First-principles data

GGA-PBEsol run on Ca₃Fe₂PbO₉ (calcium iron lead oxide) (P-3m1), on the lattice of Ba3Fe2PbO9 (remark: without LO-TO splitting) finished: top zone-centre optical mode = 616 cm⁻¹
HSE run on In₃AlAs₄ (indium aluminum arsenide) (P3m1), +0.75% biaxial strain in the (0001) plane finished: mean atomic volume = 27.3 A^3/atom
HSE run on intermetallic Ba₁₀CaLa (I4/mmm), -2% biaxial strain in the (100) plane finished: mean atomic volume = 60.8 A^3/atom
GGA-PBEsol run on BeZnSe₂ (beryllium zinc selenide) (P3m1), -4.5% uniaxial strain along [0001], other dimensions held finished: E_strain = 21.04 meV/atom, uniaxial stress (+ tensile, − compressive) = -7.739 GPa
HSE run on AuAt (F-43m) finished: vL (polycrystal) = 2.227 km s⁻¹, vt (polycrystal) = 0.896 km s⁻¹, θD from the mean sound velocity = 90.66 K
HSE run on intermetallic Co₆CuRuAl₄ (I4mm) (remark: doubtful: it relaxed to a cell whose proportions differ from the given one's by over 8%) finished: mean atomic volume = 12.4 A^3/atom
GGA-PBEsol run on Bi₂ScS₄Br (C2/m) (remark: doubtful: it relaxed to a cell whose proportions differ from the given one's by over 8%) finished: vt (polycrystal) = 2.122 km s⁻¹, θD from the mean sound velocity = 246.4 K
GGA-PBEsol run on La₂N (lanthanum nitride) (P4/mmm), on the lattice of La2O finished: ρλ perpendicular to the c-axis = 10.62 10⁻¹⁶ Ω m², ρλ along the c-axis = 11.04 10⁻¹⁶ Ω m²
RPA@r2SCAN run on NaYRuH₆ (sodium yttrium ruthenium hydride) (F-43m) finished: E_f = -0.52 eV/atom
HSE run on barium arsenide (P-3m1) finished: E_f = -1.25 eV/atom
GGA-PBEsol run on Mg₂AuN (magnesium gold nitride) (R-3m) finished: compression modulus = 95 GPa
B3LYP run on ScInAl₂N₄ (scandium indium aluminum nitride) (R-3m) finished: calculated lowest direct band-gap energy E_dir = 4.027 eV
MACE-MPA-0 (machine-learned potential) run on InTlBa₂Br₅Cl (P1) finished: lowest optical phonon frequency at Γ (imaginary shown as negative) = 28.15 cm⁻¹
r²SCAN run on intermetallic Ta₂Nb₃W (R-3m) finished: mean atomic volume = 18.2 A^3/atom
PET-OMAD-S (machine-learned potential) run on Rb2K2BeAs2 (R-3m) finished: compression modulus = 15 GPa
r²SCAN run on Ag4TiTe4 (I-42m), -4.5% biaxial strain in the (110) plane, other dimensions held (remark: without LO-TO splitting) finished: top zone-centre optical mode = 276 cm⁻¹
GGA-PBEsol run on RuCuAl6 (Fm-3m) finished: mean atomic volume = 14.3 A^3/atom
r²SCAN run on intermetallic W₃NbRh₂ (Fmm2) finished: ρ_calc = 14.70 g/cm³, avg. NN distance rNN = 2.586 Å, cell length a = 5.064 Å, cell length b = 8.685 Å, lattice constant c = 8.736 Å, mean bond length between the Nb site and its 5 nearest neighbours = 2.654 Å
HSE run on SbTe₅ (P2/m), +2% biaxial strain in the (001) plane finished: lowest optical phonon frequency at Γ (imaginary shown as negative) = -73.91 cm⁻¹
r²SCAN run on Sn₂HfGeO₈ (C2/m) finished: compression modulus = 221 GPa
r²SCAN run on intermetallic Cd₂Zr₂Zn (I4/mmm) finished: ρph(300 K) in the ab plane = 23.42 μΩ cm, c-axis electron-phonon resistivity at 300 K = 73.00 μΩ cm, electron-phonon coupling strength λ = 0.470, electron mean free path at 300 K = 5.846 nm
MS1 run on MgBi₄O₈ (magnesium bismuth oxide) (P-1), +1% biaxial strain in the (001) plane finished: calculated Eg = 1.17 eV
PBE0 run on TeAsBr (P3m1) finished: calculated lowest direct band-gap energy E_dir = 2.307 eV
r²SCAN run on Ca₂NiP (calcium nickel phosphide) (Amm2) finished: cell length a = 4.102 Å, cell length b = 4.315 Å, lattice constant c = 9.783 Å, ρ_calc = 3.257 g/cm³, avg. NN distance rNN = 2.536 Å